With HISS, we obtain for an O vacancy with added H and F near the interface of amorphous Al2O3 on β-Ga2O3(-201) (1.1 Å into the amorphous Al2O3 from interface 1) (remark: one site in one model; a lower structure may be missing; its depth differs with its charge; not checked against measurements) a passivation reaction energy (negative if exothermic) exchanging atoms with H2 molecules and F2 molecules (Fermi level at mid-gap of β-Ga2O3) of -6.51 eV and a passivation reaction energy (negative if exothermic) from HF (Fermi level at mid-gap of β-Ga2O3) of -3.47 eV.

Calculations on a regular Ge-Ge bond with added H and F near the interface of GeO2 on Ge(001) (1.1 Å into the Ge from interface 1) with hybrid DFT (HSE06) (remark: one site in one model; not checked against measurements) yield a passivation energy relative to molecular H2 and F2, E_F at Ge mid-gap, negative when exothermic of -2.73 eV and a passivation reaction energy (negative if exothermic) from HF (Fermi level at mid-gap of Ge) of 0.17 eV.